Calculations on Al$_{2}$IrPt (P$\bar{3}$m1) ((3,3) superlattice) with r²SCAN yield a mass density of 13.15 g/cm³, an average nearest-neighbor distance of 2.585 Å, an a-axis lattice constant of 4.277 Å, a lattice constant c of 10.56 Å, an average nearest-neighbor distance around Ir (CN = 8) of 2.616 Å and an average nearest-neighbor distance around Pt (CN = 8) of 2.636 Å. With GW (G₀W₀@PBEsol), we obtain for Mg$_{3}$S$_{4}$Zn (P$\bar{4}$3m) a median energy of optical excitations of 8.352 eV.